{"formula": "molybdenum monophosphide", "sg": "P-6m2, #187", "case": "freestanding 4.93 nm (0001) film, 31 atomic layers, Mo-terminated on both sides, T = 300 K, transport along [11-20], projected onto atomic spheres", "xc": "r2SCAN", "share of the ballistic conductance (layer 13 from the top, Mo) [%]": 5.5, "share of the ballistic conductance (layer 14 from the top, P) [%]": 0.3, "share of the ballistic conductance (layer 15 from the top, Mo) [%]": 5.6, "share of the ballistic conductance (layer 16 from the top, P) [%]": 0.3}
{"formula": "amorphous In-Zn mixed oxide with a molar In-to-Zn ratio of 5:1", "case": "In atom (neighbours O at 2.02, 2.08, 2.13, 2.14 and 2.28 Å; nearest metal Zn at 3.03 Å; 2.6 Å from the defect) at an O vacancy (charge +2; the missing O was bonded to 4 In; nearest metals In at 2.3 Å, In at 2.5 Å, In at 2.6 Å, In at 2.7 Å and Zn at 3.2 Å)", "xc": "LAK on r²SCAN geometries", "remark": "such values missed their lab check, which had only other elements; a learned potential made the glass", "quadrupole coupling C_Q of ¹¹⁵In [MHz]": -205, "field-gradient asymmetry η": 0.65}
{"formula": "am-InGaZnO4", "case": "O atom (bonded to 2 Ga and 1 Zn; 2.51 Å from the defect) at an O vacancy holding one H (charge -1; as H on metal; the missing O was bonded to 2 Ga and 2 Zn; nearest metals Zn at 2.0 Å, Ga at 2.0 Å, Zn at 2.0 Å, Ga at 2.4 Å and Zn at 3.3 Å)", "xc": "HSE06 on r²SCAN geometries", "remark": "such values missed their lab check; a learned potential made the glass; metals trap two of the electrons, and in HSE06 such forms are almost never as stable as charge +1", "quadrupole coupling C_Q of ¹⁷O [MHz]": 3.28}
{"formula": "layered hexagonal (held flat) AlN with Gd on 4.17% of the cation sites", "case": "stress-free, one quasi-random Al46Gd2N48 cell", "xc": "r²SCAN+rVV10", "remark": "not checked against measurements", "energy relative to the wurtzite phase [meV per formula unit]": 233.7}
{"formula": "Σ43 (761)[-111] symmetric tilt grain boundary in diamond-cubic Si", "xc": "r2SCAN", "remark": "may depend on the cell's size", "shortest Si-Si distance [Å]": 2.28}
{"formula": "bare C54-TiSi2(001) slab", "case": "reaction MoCl5 → MoCl5* (between the inhibitors) at a full inhibitor layer of butylphosphonic acid (bound by BuPO3H2 → PC4H10O3* + H*; 3.8 per nm²), 1.57 nm² supercell", "xc": "rev-vdW-DF2//r²SCAN+rVV10", "remark": "not checked against measurements; the slab has a lower form", "reaction energy (from the separated reactants to the adsorbed products) [eV]": -1.33}
{"formula": "a free-standing (-101) film of 6 cation layers cut from monoclinic (P21/c) ZrO2", "case": "bare", "xc": "LDA on r²SCAN+rVV10 geometries", "remark": "not checked against measurements", "surface energy (mean of both faces) [J/m²]": 1.46, "energy relative to the bulk monoclinic (P21/c) phase [meV per cation]": 537.4, "magnitude of the difference between its faces' vacuum levels [eV]": 0.00}
{"formula": "oxygen vacancy (V_O) close to the interface between amorphous La2O3 and amorphous SiO2", "case": "0.5 Å into the amorphous La2O3 from interface 1, total charge +2, reaction: H in the O vacancy + H on a nearby anion → the vacancy + H2", "xc": "HSE06", "remark": "one path at one site in one model; the end is hardly a minimum; not checked against measurements", "reaction energy (final less initial state) [eV]": 3.64}
{"formula": "α-quartz SiO2", "sg": "P3221", "case": "interstitial As", "xc": "G0W0 from r²SCAN + r²SCAN relaxation energies", "remark": "a lower state may be missing; an unsure finite-size correction; the host's gap may be too narrow; not converged with the cell's size; not checked against measurements", "transition level above valence band (+3/+2) [eV]": 2.16, "transition level above valence band (+2/0) [eV]": 4.12, "transition level above valence band (-2/-3) [eV]": 8.44}
{"formula": "H⁺ fragment ion production via e⁻ + TeH(NCO) → Te(NCO) + H⁺ + 2e⁻ in the gas phase", "xc": "PBE0-D3(BJ)//ωB97X-D3(BJ)", "remark": "not checked against measurements", "thermochemical threshold energy at 0 K [eV]": 16.14}
{"formula": "alpha-gallia", "sg": "R-3c, #167", "case": "As dopant on an O site", "xc": "HSE06", "remark": "a charge may not be stable; an unsure finite-size correction; the carriers may be the host's own; the host's gap may be too narrow; not checked against measurements", "transition level above valence band (+7/+5) [eV]": 0.01, "transition level below conduction band (+7/+5) [eV]": 4.63}
{"formula": "the reaction MoOCl3* + B* → MoOCl2* + BCl* on Mo(110)", "xc": "r²SCAN+rVV10//rev-vdW-DF2", "remark": "the same calculation in rev-vdW-DF2 missed its lab check; only an estimate, as no saddle converged", "activation barrier from the separately adsorbed reactants [eV]": 1.31}
{"formula": "structurally amorphous RuSi", "case": "liquid-quenched, without atomic vibrations", "xc": "r²SCAN + Kubo-Greenwood on PBEsol geometries", "remark": "this method missed its lab check on glasses; the true value may be far higher, owing to localization; a learned potential made the glass", "residual resistivity [μΩ cm]": 407}
{"formula": "gas-phase dissociative electron attachment e⁻ + BMe2(NEtMe) → BMe(NEtMe)⁻ + CH3", "xc": "r²SCAN-D4//ωB97X-D3(BJ)", "remark": "not checked against measurements", "thermochemical threshold energy at 0 K [eV]": 4.24}
{"formula": "amorphous In-Zn mixed oxide with a molar In-to-Zn ratio of 1:1", "case": "In atom (neighbours O at 2.09, 2.12, 2.16, 2.22 and 2.58 Å; nearest metal Zn at 3.00 Å; 2.09 Å from the defect) with the most spin in its sphere at an O vacancy (charge +1; the missing O was bonded to 3 In and 1 Zn; nearest metals Zn at 1.8 Å, In at 2.1 Å, In at 2.1 Å, In at 2.9 Å and In at 3.1 Å)", "xc": "HSE06 on r²SCAN geometries", "remark": "a learned potential made the glass; it may ionize in a larger cell; this form is never the stable one in HSE06", "net s spin on the atom (in its PAW sphere) [electrons]": 0.060, "net p spin on the atom (in its PAW sphere) [electrons]": 0.041, "net d spin on the atom (in its PAW sphere) [electrons]": 0.011}
{"formula": "cluster of 2 Nb atoms on Ru(0001)", "case": "most stable horizontal arrangement", "xc": "r²SCAN+rVV10", "shortest Nb-Nb distance within the cluster [Å]": 3.20, "shortest distance to a surface Ru atom [Å]": 2.32, "net Bader charge on the cluster [e]": 1.60, "net Hirshfeld spin moment on the cluster [μB]": 0.0, "adhesion energy against the free cluster frozen in this shape (positive if bound) [eV]": 12.33}
{"formula": "S at the coincidence heterointerface of Ir(111) on Si-terminated 3C-SiC(111)", "case": "areal solute density 1/0.77 nm⁻², commensurate 4:3 surface cells, θ = 30°, ε(SiC) = 1.9%, 1.9%", "xc": "r2SCAN", "remark": "this method missed its lab check; an idealized interface, with no sites tried inside the SiC; the conductor would break within itself first; includes a transfer of charge that parted faces wouldn't have", "Rice-Wang change in the work of separation per solute atom (negative if embrittling) (solute on the SiC fracture surface) [eV]": -3.57, "change in the work of separation per area (solute on the SiC fracture surface) [J/m²]": -0.74}
{"formula": "gaseous Ga(NEtMe)2", "case": "name: bis(ethylmethylamido)gallium", "xc": "ωB97M-V//ωB97X-D3(BJ)", "root-mean-square radius of the orbital emptied by vertical ionization [Å]": 2.1}
{"formula": "amorphous Al2O3 with 7.2×10¹⁴ OH/cm²", "case": "reaction Mo(C6H6)2 → Mo(C6H6)* + C6H6 at a full inhibitor layer of acetylacetone (enol) (bound by Hacac + OH* → C5H7O2* + H2O; 3.6 per nm²), less one molecule per cell,, at a gas pressure of 10 Pa, in a 1.11 nm² simulation cell", "xc": "transition-state theory on optB88-vdW//r²SCAN+rVV10", "remark": "not checked against measurements; a lower path may exist; from a constrained structure, not a true saddle; one patch of a glass that a learned potential made; the constraint may raise the top; the slab has a lower form; the true top may be higher; with estimated vibrations", "log10 of the rate constant of the reaction from the adsorbed state in s⁻¹ (250 °C)": -7.9}
{"formula": "Bi on Te's site in free-standing monolayer 2H-MoTe2", "xc": "r²SCAN+rVV10 with spin–orbit coupling", "remark": "such values missed their lab check", "transition level above valence band (+1/0) [eV]": -0.24, "transition level below conduction band (+1/0) [eV]": 1.28, "transition level relative to the vacuum level (+1/0) [eV]": -5.19, "transition level above valence band (0/-1) [eV]": 0.39, "transition level below conduction band (0/-1) [eV]": 0.65, "transition level relative to the vacuum level (0/-1) [eV]": -4.56}
{"formula": "reactant complex of the gas-phase oxidative addition Ru(PhEt) + H2O → RuH(PhEt)(OH)", "case": "triplet; PhEt: ethylbenzene", "xc": "ωB97X-D3(BJ) (ωB97X-V for some structures)", "entropy at 298 K and 1 bar relative to the separated reactants [J/(mol K)]": -123.5}
{"formula": "In-Ga-Zn oxide (amorphous, 4:2:3 metal atomic ratio)", "case": "O atom (bonded to 2 In and 1 Ga at 1.80 to 2.24 Å), melt-quench model no. 3, without defects", "xc": "r²SCAN with semicore states", "remark": "such values missed their lab check; a learned potential made the glass", "quadrupole coupling C_Q of ¹⁷O [MHz]": 4.92}
{"formula": "amorphous Al2O3 film on amorphous In3GaZn2O8", "case": "O atom (bonded to 1 Ga at 1.88 Å, 2 Zn at 1.95 to 2.05 Å and 1 In at 2.31 Å; 5.3 Å from the defect's centre; 6.9 Å into the amorphous In3GaZn2O8 from the interface) at an O vacancy with added 2 F (charge 0; 6.6 Å into the amorphous In3GaZn2O8 from the interface) in a stack", "xc": "PBEsol ΔSCF on HSE06 geometries", "remark": "atoms' shifts narrowly missed their lab check; one small model of the interface; includes a wider rearrangement of the stack", "core-level O 1s binding-energy shift (relative to the mean line inside the amorphous In3GaZn2O8 without the defect) [eV]": 1.09, "initial-state part of the O 1s shift (relative to the mean line inside the amorphous In3GaZn2O8 without the defect) [eV]": 0.97, "final-state (screening) part of the O 1s shift (relative to the mean line inside the amorphous In3GaZn2O8 without the defect) [eV]": 0.12}
{"formula": "Si–N bond-breaking reaction between H2F3⁻ and a cluster mimicking silicon nitride (Si(NH2)3-NHSiH3) under aqueous conditions", "case": "3 additional explicit water molecules, 1 M etchant, associative mechanism", "xc": "PBE0-D3(BJ)/SMD//B3LYP-D4", "remark": "this method missed its lab check; the change with temperature is unreliable; probably overstates the barrier, as another protonated group would leave first; ωB97M-V's Si-N barriers are far below those from measured etch rates", "log10 of the Eyring rate per bond in s⁻¹ (80 °C, 1 mol/L of etchant)": 7.4}
{"formula": "Cd_i in CDO (SiCOH), CH3/Si = 2/3", "case": "charge q = +1, E_F − E_VBM = E_g/2, mean of the per-cell minimum-energy sites", "xc": "r2SCAN", "remark": "not checked against measurements; the glass is a bond-switching model", "solution energy (against bulk Cd) [eV]": 2.07, "solution energy (against a free Cd atom) [eV]": 1.00}
{"formula": "N segregated at the Σ7 (321)[-111] symmetric tilt grain boundary in fcc Rh", "case": "A = 0.81 nm² per solute", "xc": "r2SCAN", "remark": "not checked against measurements; the host has moments that may be an artifact", "free-surface segregation energy from an interstitial site in bulk Rh (negative if bound) (solute at its most stable site on either fracture surface) [eV]": -2.38}
{"formula": "M-phase (P21/c) HfO2 (001) film with 6 layers of metal ions and vacuum on both sides", "case": "2×1 cell, bare, doped with 1 Si for Hf per 53 Å² cell, dopants in the second cation layer", "xc": "LDA on r²SCAN+rVV10 geometries", "remark": "not checked against measurements", "solution energy (taking up α-cristobalite and giving off monoclinic HfO2) [eV per Si]": 1.044, "change on doping in the vacuum-level step (face near the dopants minus far face) [eV]": -0.20}
{"formula": "wurtzite gallium(III) nitride", "sg": "P6_3mc, #186", "case": "Ge–H complex (Ge_Ga–H_i), total spin moment of 1 μB in the +1 charge state and 0 μB in the 0 charge state, with a metastable structure in the 0 charge state", "xc": "HISS", "remark": "one charge is never the lowest (negative U); the pair isn't bound at some charges", "mass-weighted displacement ΔQ between the charge states (+1/0) [amu^½ Å]": 2.21, "largest displacement of an atom between the charge states (+1/0) [Å]": 0.21}
{"formula": "reaction Ge(NCO)4(g) + e⁻ → Ge(NCO)3⁺(g) + NCO⁻(g) + e⁻", "xc": "PBE0-D3(BJ)//ωB97X-D3(BJ)", "remark": "not checked against measurements", "thermochemical threshold energy at 0 K [eV]": 8.73}
{"formula": "CH3CHCH adsorbed on Co/Si-terminated CoSi(100)", "xc": "optB88-vdW//rev-vdW-DF2", "remark": "the same calculation in rev-vdW-DF2 missed its lab check", "formation energy (against CH4(g) and H2(g)) [eV]": 1.82}
{"formula": "the gas-phase dissociative ionization e⁻ + AuMe(PH3) → AuMe⁺ + PH3 + 2 e⁻", "xc": "PBE0-D3(BJ)//ωB97X-D3(BJ)", "remark": "not checked against measurements", "thermochemical threshold energy at 0 K [eV]": 10.83}
{"formula": "PF3 elimination from gaseous IrH(PF3)3⁺ yielding IrH(PF3)2⁺", "xc": "ωB97M-V//ωB97X-D3(BJ)", "remark": "not checked against measurements", "dissociation energy at 0 K [eV]": 1.76}